At the ωB97M-V//r2SCAN+rVV10 level, the ligand transfer F* + Htfac → tfac* + HF (tfac = trifluoroacetylacetonate), which hands tfac to a top Si atom (originally bonded to 3 O and 1 F) on (101) surface of α-cristobalite SiO2 with 4.9 F/nm² (surface unit cell of 1.63 nm²) (remark: not checked against measurements) shows an adsorption energy before reaction (negative if bound) of -0.59 eV, a reaction energy (from the separated reactants to the adsorbed products, before desorption) of 0.59 eV and a reaction energy (from the separated reactants to the separated products, in the surface's lowest form found) of 0.52 eV.